First-principles data

ωB97X-D3(BJ) gives gaseous Zr(NMe2)3(SMe)⁺ (doublet, cation of: tris(dimethylamido)(methanethiolato)zirconium) a shortest Zr-N distance (center to ligand) of 1.990 Å, a longest Zr-N distance (center to ligand) of 2.265 Å, a Zr-S distance of 2.402 Å, a smallest N-Zr-N angle of 102 degrees, a largest N-Zr-N angle of 113 degrees and a smallest N-Zr-S angle of 102 degrees.